Simulation summary

Calculations on Zn2Au2CaSr [P-3m1] with PBEsol yield a formation energy of -0.56 eV per atom.
With PBEsol, we obtain for Nb5Ta5C2N3 [P3m1] a formation energy of -0.82 eV per atom.
With BEEF-vdW, we obtain for Zn3LaCa2 [P4/mmm] (remark: doubtful: it includes the strain energy of another functional's geometry) a formation energy of -0.30 eV per atom.
With PET-OMat-S (machine-learned potential), we obtain for PdMnNb2 [P4/mmm] a formation energy of -0.15 eV per atom.
With LDA, we obtain for Zn6MgO7 [R3m] (remark: doubtful: it includes the strain energy of another functional's geometry) a formation energy of -1.85 eV per atom.
Calculations on K2PbSeTe [P21/m] with r2SCAN yield a formation energy of -1.00 eV per atom.
With r2SCAN+rVV10, we obtain for Cs2I3BrF2 [I4mm] a formation energy of -1.70 eV per atom.
Calculations on VCsSSe2 [P-1] with r2SCAN yield a formation energy of -1.13 eV per atom.